{"compound": "tetragonal NiIr2W3", "space_group": "P4/mmm", "method": "PBEsol+DMFT", "computed band-gap energy [eV]": 0.0}
{"compound": "trigonal Al2Co3Mn", "space_group": "P-3m1", "system": "-1.5% uniaxial deformation along [0001]", "method": "MS1", "computed band-gap energy [eV]": 0.0}
{"compound": "trigonal InSiS3", "space_group": "P-31m", "system": "+1% uniaxial deformation along [1-100]", "method": "HSE06+D3", "computed band-gap energy [eV]": 2.3}
{"compound": "monoclinic Cu8CaBaSb4", "space_group": "C2/m", "method": "HSE06", "computed band-gap energy [eV]": 0.0}
{"compound": "monoclinic Ni6PdPtSi4", "space_group": "Pm", "method": "HSE06", "computed band-gap energy [eV]": 0.0}
{"compound": "VPt3Se6Te2", "space_group": "P3m1", "system": "-2% uniaxial strain along [11-20]", "method": "HSE06+D3(BJ)", "computed band-gap energy [eV]": 0.0}
{"compound": "cubic Sn3Pu", "space_group": "Pm-3m", "method": "HSE06", "remark": "not the ground state", "computed band-gap energy [eV]": 0.0}
{"compound": "orthorhombic PdTiGe", "space_group": "Pnma", "system": "external pressure of 5 GPa", "method": "vdW-DF-C09", "computed band-gap energy [eV]": 0.0}